First-principles data

[r²SCAN-D4//ωB97X-D3(BJ)] gas-phase abstraction Ru(CH2CHCH2)2(cod) + H → Ru(cyclo[CH2CH2CHCHCH2CHCHCH])(CH2CHCH2)2 + H2, cod: 1,5-cyclooctadiene (remark: the same calculation in ωB97M-V missed its lab check on activation energies): activation enthalpy at 298 K relative to the separated reactants on the doublet surface = -17.2 kJ/mol
[PBE0-D3(BJ)//ωB97X-D3(BJ)] homogeneous gas-phase silylation step NbBr5 + SiHCl3 → Nb(SiCl3)Br4 + HBr (remark: not checked against measurements): activation enthalpy at 298 K relative to the separated reactants on the singlet surface = 100.6 kJ/mol